Simulation summary

Formula & Space group & Case & Theory & Remark & Result \\
\hline
ordered Ga0.4Al0.6N & Imm2 & - & DFT-r2SCAN & without LO-TO splitting & maximum zone-center phonon frequency (no LO-TO splitting) 785 cm^-1 \\
BeCdSe2 & Cm & - & PET-OMat-S (machine-learned potential) & - & formation enthalpy -0.66 eV per atom \\
ordered AlP0.2Sb0.8 & I-4 & - & DFT-PBEsol & without LO-TO splitting & maximum zone-center phonon frequency (no LO-TO splitting) 390 cm^-1 \\
Ba2TiSnO6 & Fm-3m & at 1.5 GPa & PET-OMat-S (machine-learned potential) & - & isotropic average of the lattice thermal conductivity tensor at 300 K 5.961 W m-1 K-1; mean phonon thermal conductivity κ_ph at 300 K, excluding phonon-isotope scattering 6.005 W m-1 K-1 \\
AuMgAs & P63mc & - & DFT (LDA) & - & electronic DOS in a window of about ±0.2 eV centered on the Fermi energy 0.188 states/eV per atom \\
ordered BeSi0.5Ge0.5P1.5Sb0.5 & P1 & - & SCAN+rVV10 & - & formation enthalpy -0.24 eV per atom \\
ordered Hf0.5Zr1.5SnN & P3m1 & - & MACE-MPA-0 (machine-learned potential) & - & bulk modulus B_0 164 GPa \\
KFr2AsH2F4 & I4/mmm & - & DFT-r2SCAN & - & average volume per atom 20.1 Å³ per atom \\